{"formula": "FLi3O", "sg": "P6_3/mmc", "xc": "DFT-HSE06", "calculated direct gap Eg^dir [eV]": 6.14}